With rev-vdW-DF2, we obtain for the band of the O-H stretch of weakly hydrogen-bonded OH bonded to Si (one mode per cell) at the reacting site after the step O-Ru(C5H5)(CO)2* + H2O → O-Ru(OH)(CO)2* + CpH (earlier: RuCpEt(CO)2 binds at O-H and loses Et as C2H6) on (101) surface of α-cristobalite SiO2 with 4.9 Q³ silanols/nm² (cell area 1.6 nm²) (remark: such values missed their lab check in r2SCAN+rVV10; the product may have lower forms) a harmonic vibrational frequency of 3556 cm^-1.
Calculations on the band of the antisymmetric C-H stretch of CH3 bonded to Si (6 modes per cell) at the reacting site after the step S-H* + SiMe3(NMe2) → S-SiMe3* + HNMe2 on H2S/zb-ZnS(110) (one molecule per top-layer Zn, 1/3 dissociated into SH and H) (cell area 1.2 nm²) with r2SCAN+rVV10 (remark: the product may have lower forms) yield a harmonic freq. (intensity-weighted avg.) of 3102 cm^-1, a Morse estimate of the anharmonic vibrational wave number of 2974 cm^-1 and a harmonic band position after H → D exchange of 2294 cm^-1.
Calculations on the band of the symmetric C-H stretch of CH3 bonded to C (2 modes per cell) at the reacting site before the step ZnEt* → Zn* + Et* (earlier: ZnEt2 dissociates at its bond to Et) on bare Ru(0001) (1.0 nm² cell) with rev-vdW-DF2 (remark: such values missed their lab check in r2SCAN+rVV10) yield a harmonic freq. (intensity-weighted avg.) of 2906 cm^-1.
With DFT-PBEsol, we obtain for the band of the bend of OH bonded to Ga and W (the highest in wavenumber of 3 such; 2 modes per cell) at the reacting site after the step O-WF5* + H2O → O-WF4(OH)* + HF (earlier: WF6 binds at O-H and loses F as HF) on amorphous InGaZnO4 with a surface OH density of 6.9 nm⁻² (cell area 1.2 nm²) (remark: such values missed their lab check in r2SCAN+rVV10; one small patch, and a learned potential made the glass; the product may have lower forms) a harmonic freq. (intensity-weighted avg.) of 894 cm^-1.